Relaxed structures from a DFT study of Ta(CH3)3Cl2 adsorbed on Al-terminated Al3Ta(110) precovered with 7.2 Cl per nm²

They can include metastable forms and reference structures, such as a clean host or a free molecule. Learned potentials proposed many of the starting structures, and made any amorphous part.

A slab (Al66C3Cl12H9Ta19), relaxed in rev-vdW-DF2 with the first 48 atoms held:
109
Lattice="10.8783 0 0 -2.7196 12.8247 0 0 0 30" pbc="T T F"
Al 1.36 2.138 6
Al 4.079 2.138 6
Al 6.799 2.138 6
Al 9.518 2.138 6
Al -1.36 6.412 6
Al 1.36 6.412 6
Al 4.079 6.412 6
Al 6.799 6.412 6
Al -1.36 10.687 6
Al 1.36 10.687 6
Al 4.079 10.687 6
Al 6.799 10.687 6
Al 0 0 7.36
Ta 2.72 0 7.36
Al 5.439 0 7.36
Ta 8.159 0 7.36
Ta 0 4.275 7.36
Al 2.72 4.275 7.36
Ta 5.439 4.275 7.36
Al 8.159 4.275 7.36
Al 0 8.55 7.36
Ta 2.72 8.55 7.36
Al 5.439 8.55 7.36
Ta 8.159 8.55 7.36
Al 1.36 2.138 8.72
Al 4.079 2.138 8.72
Al 6.799 2.138 8.72
Al 9.518 2.138 8.72
Al -1.36 6.412 8.72
Al 1.36 6.412 8.72
Al 4.079 6.412 8.72
Al 6.799 6.412 8.72
Al -1.36 10.687 8.72
Al 1.36 10.687 8.72
Al 4.079 10.687 8.72
Al 6.799 10.687 8.72
Ta 0 0 10.079
Al 2.72 0 10.079
Ta 5.439 0 10.079
Al 8.159 0 10.079
Al 0 4.275 10.079
Ta 2.72 4.275 10.079
Al 5.439 4.275 10.079
Ta 8.159 4.275 10.079
Ta 0 8.55 10.079
Al 2.72 8.55 10.079
Ta 5.439 8.55 10.079
Al 8.159 8.55 10.079
Al 4.071 2.154 11.422
Al 6.807 2.158 11.423
Al -1.351 6.428 11.418
Al 1.364 6.393 11.44
Al 4.07 6.398 11.401
Al -1.351 10.697 11.412
Al 6.792 10.695 11.415
Al 1.35 2.148 11.458
Al 9.52 2.154 11.459
Al 6.795 6.436 11.458
Al 4.087 10.642 11.579
Al 1.361 10.654 11.559
Ta 2.727 0.03 12.749
Ta 5.435 4.298 12.716
Ta 2.717 8.436 12.709
Ta 8.166 8.585 12.74
Ta 8.15 0.029 12.752
Ta -0.006 4.274 12.762
Al 5.441 0.024 12.853
Al 2.699 4.286 12.93
Al 0.012 8.567 12.926
Al -0.002 0.031 12.961
Al 8.164 4.306 12.993
Al 5.445 8.531 12.971
Al 4.112 2.199 14.109
Al 6.761 2.201 14.103
Al 4.117 6.379 14.109
Al 9.478 6.45 14.105
Al -1.352 10.701 14.088
Al 6.793 10.696 14.091
Al 1.389 2.136 14.283
Al 9.474 2.135 14.27
Al 1.351 6.431 14.279
Al 6.802 6.4 14.266
Cl 2.718 9.908 14.882
Al 1.091 11.805 14.942
Al 4.36 11.816 14.953
Cl -0.024 1.451 16.054
Cl 3.04 2.58 16.09
Cl 7.814 2.677 16.066
Cl 2.966 6.121 16.074
Cl -0.294 6.776 16.075
Cl -0.373 10.676 16.303
Cl 5.813 10.664 16.302
Cl 6.703 6.565 16.436
Cl 2.723 12.588 16.494
H 5.583 4.159 17.844
H 9.008 4.83 18.132
H 5.365 2.41 18.188
H 9.786 3.257 18.502
C 5.54 3.396 18.641
C 9.206 4.089 18.925
H 4.685 3.643 19.295
Cl 7.801 1.216 19.387
H 9.811 4.586 19.703
Ta 7.346 3.465 19.801
Cl 6.889 5.7 20.242
C 7.245 3.102 21.916
H 7.425 2.052 22.178
H 6.248 3.398 22.284
H 7.988 3.733 22.431

A slab (Al66C3Cl12H9Ta19), relaxed in rev-vdW-DF2 with the first 48 atoms held:
109
Lattice="10.8783 0 0 -2.7196 12.8247 0 0 0 30" pbc="T T F"
Al 1.36 2.138 6
Al 4.079 2.138 6
Al 6.799 2.138 6
Al 9.518 2.138 6
Al -1.36 6.412 6
Al 1.36 6.412 6
Al 4.079 6.412 6
Al 6.799 6.412 6
Al -1.36 10.687 6
Al 1.36 10.687 6
Al 4.079 10.687 6
Al 6.799 10.687 6
Al 0 0 7.36
Ta 2.72 0 7.36
Al 5.439 0 7.36
Ta 8.159 0 7.36
Ta 0 4.275 7.36
Al 2.72 4.275 7.36
Ta 5.439 4.275 7.36
Al 8.159 4.275 7.36
Al 0 8.55 7.36
Ta 2.72 8.55 7.36
Al 5.439 8.55 7.36
Ta 8.159 8.55 7.36
Al 1.36 2.138 8.72
Al 4.079 2.138 8.72
Al 6.799 2.138 8.72
Al 9.518 2.138 8.72
Al -1.36 6.412 8.72
Al 1.36 6.412 8.72
Al 4.079 6.412 8.72
Al 6.799 6.412 8.72
Al -1.36 10.687 8.72
Al 1.36 10.687 8.72
Al 4.079 10.687 8.72
Al 6.799 10.687 8.72
Ta 0 0 10.079
Al 2.72 0 10.079
Ta 5.439 0 10.079
Al 8.159 0 10.079
Al 0 4.275 10.079
Ta 2.72 4.275 10.079
Al 5.439 4.275 10.079
Ta 8.159 4.275 10.079
Ta 0 8.55 10.079
Al 2.72 8.55 10.079
Ta 5.439 8.55 10.079
Al 8.159 8.55 10.079
Al 4.071 2.155 11.418
Al 6.807 2.158 11.43
Al -1.351 6.428 11.419
Al 1.364 6.393 11.44
Al 4.071 6.399 11.402
Al -1.351 10.697 11.412
Al 6.792 10.695 11.414
Al 1.351 2.149 11.454
Al 9.521 2.153 11.458
Al 6.795 6.436 11.459
Al 4.087 10.643 11.579
Al 1.362 10.654 11.559
Ta 2.727 0.03 12.747
Ta 5.437 4.299 12.716
Ta 2.718 8.436 12.709
Ta 8.166 8.587 12.739
Ta 8.151 0.028 12.753
Ta -0.005 4.274 12.761
Al 5.442 0.03 12.854
Al 2.7 4.29 12.928
Al 0.012 8.565 12.925
Al -0.002 0.032 12.96
Al 8.165 4.301 13.003
Al 5.445 8.531 12.968
Al 4.118 2.198 14.095
Al 6.768 2.206 14.127
Al 4.118 6.379 14.112
Al 9.475 6.449 14.105
Al -1.353 10.701 14.087
Al 6.791 10.696 14.088
Al 1.388 2.137 14.269
Al 9.47 2.134 14.272
Al 1.347 6.431 14.28
Al 6.803 6.403 14.266
Cl 2.716 9.905 14.883
Al 1.088 11.805 14.939
Al 4.354 11.807 14.947
Cl -0.018 1.47 16.05
Cl 3.047 2.596 16.067
Cl 7.795 2.648 16.115
Cl 2.956 6.127 16.072
Cl -0.299 6.765 16.075
Cl -0.374 10.676 16.302
Cl 5.806 10.658 16.301
Cl 6.636 6.609 16.426
Cl 2.717 12.586 16.494
H 5.554 3.061 17.927
H 4.578 4.552 18.084
H 3.096 0.321 18.416
H 1.559 1.219 18.623
C 5.031 3.719 18.639
C 2.501 0.933 19.111
Cl 1.901 4.069 19.306
H 5.794 4.129 19.326
Ta 3.635 2.617 19.837
H 2.268 0.303 19.989
Cl 5.35 1.117 20.326
C 3.44 3.166 21.9
H 3.568 4.258 21.993
H 2.421 2.92 22.245
H 4.168 2.665 22.552

A slab (Al66C3Cl12H9Ta19), relaxed in rev-vdW-DF2 with the first 48 atoms held:
109
Lattice="10.8783 0 0 -2.7196 12.8247 0 0 0 30" pbc="T T F"
Al 1.36 2.138 6
Al 4.079 2.138 6
Al 6.799 2.138 6
Al 9.518 2.138 6
Al -1.36 6.412 6
Al 1.36 6.412 6
Al 4.079 6.412 6
Al 6.799 6.412 6
Al -1.36 10.687 6
Al 1.36 10.687 6
Al 4.079 10.687 6
Al 6.799 10.687 6
Al 0 0 7.36
Ta 2.72 0 7.36
Al 5.439 0 7.36
Ta 8.159 0 7.36
Ta 0 4.275 7.36
Al 2.72 4.275 7.36
Ta 5.439 4.275 7.36
Al 8.159 4.275 7.36
Al 0 8.55 7.36
Ta 2.72 8.55 7.36
Al 5.439 8.55 7.36
Ta 8.159 8.55 7.36
Al 1.36 2.138 8.72
Al 4.079 2.138 8.72
Al 6.799 2.138 8.72
Al 9.518 2.138 8.72
Al -1.36 6.412 8.72
Al 1.36 6.412 8.72
Al 4.079 6.412 8.72
Al 6.799 6.412 8.72
Al -1.36 10.687 8.72
Al 1.36 10.687 8.72
Al 4.079 10.687 8.72
Al 6.799 10.687 8.72
Ta 0 0 10.079
Al 2.72 0 10.079
Ta 5.439 0 10.079
Al 8.159 0 10.079
Al 0 4.275 10.079
Ta 2.72 4.275 10.079
Al 5.439 4.275 10.079
Ta 8.159 4.275 10.079
Ta 0 8.55 10.079
Al 2.72 8.55 10.079
Ta 5.439 8.55 10.079
Al 8.159 8.55 10.079
Al 4.071 2.155 11.422
Al 6.807 2.159 11.425
Al -1.351 6.428 11.418
Al 1.365 6.393 11.441
Al 4.071 6.398 11.402
Al -1.351 10.697 11.412
Al 6.792 10.695 11.414
Al 1.35 2.148 11.456
Al 9.52 2.154 11.458
Al 6.794 6.437 11.458
Al 4.086 10.643 11.578
Al 1.361 10.654 11.559
Ta 2.727 0.031 12.749
Ta 5.436 4.299 12.717
Ta 2.718 8.436 12.709
Ta 8.167 8.586 12.739
Ta 8.15 0.028 12.753
Ta -0.005 4.274 12.761
Al 5.441 0.027 12.853
Al 2.699 4.286 12.93
Al 0.012 8.566 12.926
Al -0.002 0.03 12.96
Al 8.164 4.305 12.996
Al 5.445 8.532 12.968
Al 4.115 2.201 14.11
Al 6.765 2.2 14.111
Al 4.118 6.379 14.111
Al 9.477 6.448 14.105
Al -1.352 10.701 14.088
Al 6.793 10.696 14.089
Al 1.391 2.136 14.276
Al 9.475 2.136 14.269
Al 1.35 6.432 14.281
Al 6.803 6.404 14.265
Cl 2.716 9.906 14.883
Al 1.087 11.81 14.943
Al 4.353 11.803 14.944
Cl -0.018 1.453 16.047
Cl 3.045 2.577 16.091
Cl 7.821 2.695 16.074
Cl 2.962 6.118 16.071
Cl -0.297 6.763 16.075
Cl -0.373 10.679 16.304
Cl 5.807 10.656 16.3
Cl 6.668 6.623 16.428
Cl 2.725 12.586 16.495
H 5.236 2.746 17.956
H 6.028 4.347 18.105
H 7.917 0.36 18.381
H 9.375 1.362 18.668
C 5.662 3.475 18.665
C 8.45 0.979 19.121
H 4.846 3.797 19.337
Cl 8.738 4.17 19.351
Ta 7.17 2.543 19.869
H 8.714 0.325 19.971
Cl 5.617 0.869 20.364
C 7.236 3.016 21.96
H 7.896 3.865 22.181
H 6.218 3.251 22.313
H 7.587 2.134 22.522

A slab (Al66C3Cl12H9Ta19), relaxed in rev-vdW-DF2 with the first 48 atoms held:
109
Lattice="10.8783 0 0 -2.7196 12.8247 0 0 0 30" pbc="T T F"
Al 1.36 2.138 6
Al 4.079 2.138 6
Al 6.799 2.138 6
Al 9.518 2.138 6
Al -1.36 6.412 6
Al 1.36 6.412 6
Al 4.079 6.412 6
Al 6.799 6.412 6
Al -1.36 10.687 6
Al 1.36 10.687 6
Al 4.079 10.687 6
Al 6.799 10.687 6
Al 0 0 7.36
Ta 2.72 0 7.36
Al 5.439 0 7.36
Ta 8.159 0 7.36
Ta 0 4.275 7.36
Al 2.72 4.275 7.36
Ta 5.439 4.275 7.36
Al 8.159 4.275 7.36
Al 0 8.55 7.36
Ta 2.72 8.55 7.36
Al 5.439 8.55 7.36
Ta 8.159 8.55 7.36
Al 1.36 2.138 8.72
Al 4.079 2.138 8.72
Al 6.799 2.138 8.72
Al 9.518 2.138 8.72
Al -1.36 6.412 8.72
Al 1.36 6.412 8.72
Al 4.079 6.412 8.72
Al 6.799 6.412 8.72
Al -1.36 10.687 8.72
Al 1.36 10.687 8.72
Al 4.079 10.687 8.72
Al 6.799 10.687 8.72
Ta 0 0 10.079
Al 2.72 0 10.079
Ta 5.439 0 10.079
Al 8.159 0 10.079
Al 0 4.275 10.079
Ta 2.72 4.275 10.079
Al 5.439 4.275 10.079
Ta 8.159 4.275 10.079
Ta 0 8.55 10.079
Al 2.72 8.55 10.079
Ta 5.439 8.55 10.079
Al 8.159 8.55 10.079
Al 4.071 2.155 11.422
Al 6.808 2.158 11.431
Al -1.351 6.429 11.421
Al 1.366 6.393 11.439
Al 4.07 6.399 11.406
Al 6.792 6.439 11.449
Al -1.352 10.698 11.411
Al 6.792 10.697 11.413
Al 1.35 2.148 11.455
Al 9.523 2.151 11.455
Al 4.084 10.646 11.576
Al 1.362 10.655 11.56
Ta 5.438 4.301 12.716
Ta 2.72 8.434 12.71
Ta 8.165 8.59 12.736
Ta 2.725 0.031 12.751
Ta 8.152 0.026 12.754
Ta -0.005 4.277 12.758
Al 5.441 0.041 12.859
Al 2.701 4.285 12.932
Al 0.012 8.565 12.922
Al -0.002 0.038 12.964
Al 8.166 4.29 13.014
Al 5.443 8.54 12.953
Al 4.114 2.206 14.114
Al 6.768 2.206 14.134
Al 4.124 6.381 14.134
Al 9.476 6.442 14.106
Al -1.352 10.7 14.086
Al 6.791 10.695 14.088
Al 6.815 6.411 14.217
Al 1.394 2.14 14.274
Al 9.467 2.135 14.259
Al 1.34 6.432 14.273
Cl 2.716 9.899 14.882
Al 1.086 11.801 14.944
Al 4.352 11.801 14.948
Cl -0.03 1.545 16.059
Cl 3.094 2.554 16.114
Cl 7.722 2.622 16.143
Cl 2.905 6.081 16.061
Cl -0.312 6.817 16.069
Cl 6.351 6.804 16.322
Cl -0.379 10.669 16.303
Cl 5.812 10.661 16.303
Cl 2.717 12.569 16.494
H 6.205 4.201 18.168
H 8.762 7.747 18.203
Cl 9.063 4.826 18.769
H 4.969 5.356 18.751
H 7.247 8.525 18.751
C 5.859 4.776 19.038
C 8.083 7.88 19.057
H 5.562 4.068 19.836
Ta 7.402 6.011 19.882
H 8.633 8.394 19.869
Cl 5.76 7.189 21.038
H 9.086 4.779 21.699
C 8.198 5.418 21.788
H 7.42 4.877 22.351
H 8.461 6.318 22.369

A slab (Al66C3Cl12H9Ta19), relaxed in rev-vdW-DF2 with the first 48 atoms held:
109
Lattice="10.8783 0 0 -2.7196 12.8247 0 0 0 30" pbc="T T F"
Al 1.36 2.138 6
Al 4.079 2.138 6
Al 6.799 2.138 6
Al 9.518 2.138 6
Al -1.36 6.412 6
Al 1.36 6.412 6
Al 4.079 6.412 6
Al 6.799 6.412 6
Al -1.36 10.687 6
Al 1.36 10.687 6
Al 4.079 10.687 6
Al 6.799 10.687 6
Al 0 0 7.36
Ta 2.72 0 7.36
Al 5.439 0 7.36
Ta 8.159 0 7.36
Ta 0 4.275 7.36
Al 2.72 4.275 7.36
Ta 5.439 4.275 7.36
Al 8.159 4.275 7.36
Al 0 8.55 7.36
Ta 2.72 8.55 7.36
Al 5.439 8.55 7.36
Ta 8.159 8.55 7.36
Al 1.36 2.138 8.72
Al 4.079 2.138 8.72
Al 6.799 2.138 8.72
Al 9.518 2.138 8.72
Al -1.36 6.412 8.72
Al 1.36 6.412 8.72
Al 4.079 6.412 8.72
Al 6.799 6.412 8.72
Al -1.36 10.687 8.72
Al 1.36 10.687 8.72
Al 4.079 10.687 8.72
Al 6.799 10.687 8.72
Ta 0 0 10.079
Al 2.72 0 10.079
Ta 5.439 0 10.079
Al 8.159 0 10.079
Al 0 4.275 10.079
Ta 2.72 4.275 10.079
Al 5.439 4.275 10.079
Ta 8.159 4.275 10.079
Ta 0 8.55 10.079
Al 2.72 8.55 10.079
Ta 5.439 8.55 10.079
Al 8.159 8.55 10.079
Al 4.05 2.136 11.42
Al 6.755 2.119 11.407
Al 9.494 2.144 11.42
Al 1.348 2.152 11.414
Al 1.368 6.405 11.425
Al 4.106 6.376 11.449
Al 9.509 6.418 11.409
Al 4.076 10.68 11.411
Al 6.815 10.699 11.431
Al -1.331 10.728 11.453
Al 6.799 6.386 11.598
Al 1.361 10.705 11.585
Ta 2.688 0.08 12.747
Ta 5.386 4.189 12.749
Ta -0.038 4.281 12.73
Ta 8.137 0.001 12.754
Ta 2.744 8.514 12.764
Ta 8.184 8.587 12.775
Al 5.419 0.007 12.893
Al 8.137 4.247 12.938
Al 2.689 4.261 12.908
Al 0.017 8.568 12.945
Al 10.859 0.026 12.975
Al 5.46 8.536 12.951
Al 6.814 2.103 14.11
Al 9.494 2.141 14.121
Al 1.287 2.168 14.116
Al 1.268 6.332 14.13
Al 9.487 6.391 14.071
Al 4.054 10.702 14.082
Al 6.729 10.764 14.135
Al 4.056 2.152 14.23
Al 3.954 6.473 14.154
Al -1.475 10.639 14.151
Cl 5.764 5.467 15.082
Al 7.289 7.738 15.134
Al 1.822 9.352 15.115
Cl 0.343 11.644 15.068
Cl 2.603 5.951 16.037
Cl 8.079 11.24 16.049
Cl 5.701 1.766 16.101
Cl 2.422 2.435 16.096
Cl 8.757 6.304 16.295
Cl 3.307 10.709 16.298
Cl 9.521 2.683 16.605
H 8.254 0.06 16.703
Cl 6.041 8.428 16.75
Cl 0.514 8.697 16.701
C 8.207 0.006 17.803
H 5.993 11.906 18.132
H 4.427 12.769 18.101
H 0.755 1.032 18.268
H 7.055 3.423 18.396
Ta 9.079 1.675 18.785
H 0.73 2.707 18.877
H 8.504 4.345 18.871
C 0.317 1.697 19.035
C 7.913 3.441 19.092
H 0.622 1.336 20.028
H 7.531 3.51 20.121
Cl 8.631 0.813 20.854

A slab (Al66Cl10Ta18), relaxed in rev-vdW-DF2 with the first 48 atoms held:
94
Lattice="10.8783 0 0 -2.7196 12.8247 0 0 0 30" pbc="T T F"
Al 1.36 2.138 6
Al 4.079 2.138 6
Al 6.799 2.138 6
Al 9.518 2.138 6
Al -1.36 6.412 6
Al 1.36 6.412 6
Al 4.079 6.412 6
Al 6.799 6.412 6
Al -1.36 10.687 6
Al 1.36 10.687 6
Al 4.079 10.687 6
Al 6.799 10.687 6
Al 0 0 7.36
Ta 2.72 0 7.36
Al 5.439 0 7.36
Ta 8.159 0 7.36
Ta 0 4.275 7.36
Al 2.72 4.275 7.36
Ta 5.439 4.275 7.36
Al 8.159 4.275 7.36
Al 0 8.55 7.36
Ta 2.72 8.55 7.36
Al 5.439 8.55 7.36
Ta 8.159 8.55 7.36
Al 1.36 2.138 8.72
Al 4.079 2.138 8.72
Al 6.799 2.138 8.72
Al 9.518 2.138 8.72
Al -1.36 6.412 8.72
Al 1.36 6.412 8.72
Al 4.079 6.412 8.72
Al 6.799 6.412 8.72
Al -1.36 10.687 8.72
Al 1.36 10.687 8.72
Al 4.079 10.687 8.72
Al 6.799 10.687 8.72
Ta 0 0 10.079
Al 2.72 0 10.079
Ta 5.439 0 10.079
Al 8.159 0 10.079
Al 0 4.275 10.079
Ta 2.72 4.275 10.079
Al 5.439 4.275 10.079
Ta 8.159 4.275 10.079
Ta 0 8.55 10.079
Al 2.72 8.55 10.079
Ta 5.439 8.55 10.079
Al 8.159 8.55 10.079
Al 4.049 2.136 11.426
Al 6.755 2.12 11.416
Al 9.495 2.146 11.406
Al 1.349 2.153 11.426
Al 1.368 6.406 11.425
Al 9.508 6.421 11.409
Al 4.077 10.679 11.409
Al 6.817 10.695 11.428
Al 4.105 6.374 11.452
Al -1.329 10.728 11.457
Al 6.797 6.387 11.595
Al 1.363 10.707 11.584
Ta 2.69 0.079 12.75
Ta -0.042 4.288 12.749
Ta 5.422 12.819 12.746
Ta 5.387 4.188 12.751
Ta 2.745 8.517 12.766
Ta 8.185 8.585 12.771
Al 5.422 0.016 12.891
Al 2.689 4.251 12.916
Al 8.131 4.261 12.929
Al 5.46 8.539 12.948
Al 0.02 8.575 12.945
Al 10.864 0.008 12.955
Al 9.499 2.13 14.041
Al 1.277 2.15 14.145
Al 6.836 2.11 14.131
Al 1.276 6.346 14.135
Al 9.485 6.402 14.074
Al 4.052 10.711 14.082
Al 6.724 10.759 14.135
Al 3.958 6.476 14.155
Al -1.489 10.629 14.167
Al 4.064 2.145 14.254
Cl 5.767 5.466 15.073
Al 7.276 7.721 15.127
Al 1.839 9.376 15.127
Cl 0.332 11.634 15.064
Cl 2.611 5.953 16.031
Cl 8.036 11.245 16.038
Cl 5.711 1.718 16.087
Cl 2.432 2.429 16.103
Cl 8.761 6.297 16.284
Cl 3.33 10.774 16.29
Cl 6.007 8.417 16.715
Cl 0.538 8.704 16.703
